First-principles data

We ran transition-state theory with Eckart tunneling on PW6B95-D3(BJ)//ωB97X-D3(BJ) on the gas-phase ligand exchange Ti(N(CH3)2)3Cp + AlH3 → TiH(N(CH3)2)2Cp + AlH2(N(CH3)2) (remark: not checked against measurements; in ωB97M-V at 300 °C it's limited by collisions, so only an upper bound; part of the path wasn't followed, so the barrier may be higher; overstated, as the saddle lies below the reactants) and found that its log10 of the high-pressure-limit rate constant (cm³ molecule⁻¹ s⁻¹) at 100 °C is -9.4, its log10 of the high-pressure-limit rate constant (cm³ molecule⁻¹ s⁻¹) at 200 °C is -9.3, its log10 of the high-pressure-limit rate constant (cm³ molecule⁻¹ s⁻¹) at 300 °C is -9.3 and its log10 of the high-pressure-limit rate constant (cm³ molecule⁻¹ s⁻¹) at 400 °C is -9.2.

When the gas-phase reaction Hf(OMe)4(AsH3) → Hf(OMe)4 + AsH3 is calculated with ωB97M(2)//PBE0-D3(BJ) (remark: not checked against measurements), the bond dissociation enthalpy (BDE) at 298 K is 10.4 kJ/mol.

When CHNH* → CNH* + H* on the Si-terminated Mo3Si(110) surface is calculated with RPBE//rev-vdW-DF2 (remark: not checked against measurements), the reaction energy with each species adsorbed separately is 0.53 eV.

When NH* on Al-terminated θ-CuAl2(001) (1.46 nm² of surface per periodic cell) is calculated with rev-vdW-DF2 (remark: the surface itself rearranges; at best metastable in rev-vdW-DF2; lies above a mixture of thinner and denser layers in rev-vdW-DF2), the eΦ at an adsorbate coverage of 12.3 per nm² is 2.40 eV and the average Bader charge per adsorbate at a coverage of 12.3 nm⁻² is -1.58 e.

When the reaction Co(tmeda)(C2H5)Cl* → Co(tmeda)(C2H4)Cl* + H* on Al/Co-terminated CoAl(110) (tmeda: tetramethylethylenediamine) is calculated with rev-vdW-DF2 (remark: the program warned about an electronic state), the C-H separation at the saddle point for the dissociating bond is 1.56 Å, the abs(ν_imag) at the TS, rigid slab is 775 1/cm, the q_ads(TS), net Bader charge is -1.16 e and the ZPE correction to the forward barrier is -0.13 eV.

When GaN (space group P63mc) with 1.39% Ge occupancy of the Ga sites (6.1×10²⁰ Ge atoms per cm³) (neutral dopants in a periodic supercell, undoped r2SCAN lattice parameters, without SOC) is calculated with LAK on r²SCAN geometries (remark: not checked against measurements), the relative band velocity at EF (doped/undoped, with the dopant-array band-folding correction) is 1, the spectral weight retained by the unfolded band at EF is 98 %, the proportion of the band's wavefunction weight on Ge sites at E = EF is 1.5 % and the projection of the pristine host band onto the atom the dopant replaces, at the Fermi surface is 0.5 %.

When the etch step (*Si)2(*SiF)GeF + HF(g) → (*Si)2GeF2 + *SiHF (HF breaking the Ge-Si dimer bond; Ge in place of the reacting Si atom) on Si(100)-(2×1) passivated with one F per dimer atom (two per dimer) (simulation cell with a 1.18 nm² cross-section parallel to the surface) is calculated with RPBE//r²SCAN+rVV10 (remark: r2SCAN+rVV10 missed its lab check on barriers), the intrinsic activation energy (relative to the adsorbed reactant) is 1.52 eV, the transition-state energy relative to the separated reactants is 1.49 eV and the barrier height for the reverse reaction is 1.59 eV.

When gaseous Pd(O2CH) (name: (formato)palladium) is calculated with B2GP-PLYP-D3(BJ)//ωB97X-D3(BJ) (remark: not checked against measurements; lacks the spin-orbit correction), the vertical EA is 1.18 eV.

We ran r²SCAN+rVV10 on the reaction O-H* + (O)2Zr(NMe2)2* → (O)3Zr(NMe2)* + HNMe2 (later ligand exchange; following O-H* + Zr(NMe2)4 → O-Zr(NMe2)3* + HNMe2 and then O-H* + O-Zr(NMe2)3* → (O)2Zr(NMe2)2* + HNMe2; the grafted Zr is bonded to two O of the surface) on amorphous SiO2 surface with an OH density of 4.1 nm⁻² (cell cross-section 1.45 nm² parallel to the surface) (remark: may be largely strain; one patch of a glass that a learned potential made) and found that its r(Zr-O), bond formed, in the product geometry is 2.00 Å.

We ran r2SCAN on an O atom (bonded to 1 In, 1 Ga and 1 Zn; 3.35 Å from the defect) at an O vacancy holding one H (charge +1; as H on metal; the missing O was bonded to 1 In, 2 Ga and 1 Zn; nearest metals Ga at 1.9 Å, Zn at 2.1 Å, In at 2.3 Å, Ga at 2.5 Å and Ga at 2.9 Å) in InGaZnO4 in the amorphous phase (remark: such values missed their lab check; a learned potential made the glass) and found that its ¹⁷O QCC (C_Q) is 5.47 MHz and its quadrupole asymmetry parameter η is 0.31.

We ran transition-state theory on r²SCAN+rVV10 on the reaction Hf(OtBu)4 → Hf(OtBu)3* + OtBu* (Hf(OtBu)4 = tetrakis(tert-butoxo)hafnium) at a full inhibitor layer of butanethiol (bound by BuSH → C4H9S* + ½ H2; 5.7 per nm²) on clean Ru(0001) surface (lateral cell area 1.57 nm², under 10 Pa of gas) (remark: not checked against measurements; a surface atom is drawn up, over an unknown barrier; from a constrained structure, not a true saddle; the final products' energy is unknown; with estimated vibrations) and found that its log10(r_net / s⁻¹) per site at 150 °C, competing reactions neglected is -108.2, its log10(r_net / s⁻¹) per site at 250 °C, competing reactions neglected is -88.6 and its log10(r_net / s⁻¹) per site at 350 °C, competing reactions neglected is -75.2.

When hexafluorobutadiene adsorbed on fluorinated monoclinic HfO2(001), with 7.6 bridging F per nm² (coverage 0.95 per nm², reacted: split into C4F5 (on Hf and O) and F (on Hf), 1 C-F bond opened) is calculated with HSE06-D3//r²SCAN+rVV10 (remark: not checked against measurements; one of several forms of this termination; the surface is metastable, as it has a lower form; other products may be lower), the reaction energy for chemisorption from the gas, with reaction at the surface (negative = exothermic) is -2.02 eV.